Calculations on tetradymite Bi2Te2S (space group R-3m) with DFT-r2SCAN yield a formation energy of -0.33 eV/atom.
Calculations on Y3Pd2Pt4In3 (space group I4/mmm) with DFT-r2SCAN yield a formation energy of -0.96 eV/atom.
With DFT-r2SCAN, we obtain for GaV$_{3}$Ta$_{2}$ (space group No. 194) a formation energy of -0.20 eV/atom.
Calculations on B5C2N5 (space group P3m1) with DFT-r2SCAN yield a formation energy of -1.01 eV/atom.
Calculations on Th$_{2}$CsSe$_{6}$ (space group No. 71) with r2SCAN+rVV10 yield a formation energy of -1.71 eV/atom.
With DFT-HSE06, we obtain for HfLiON (space group No. 59) a formation energy of -2.24 eV/atom.
Calculations on Cu2BrCl (space group R-3m) with DFT-r2SCAN yield a formation energy of -0.29 eV/atom.
With DFT-r2SCAN, we obtain for GaLi$_{4}$Ge$_{3}$ (space group No. 123) a formation energy of -0.27 eV/atom.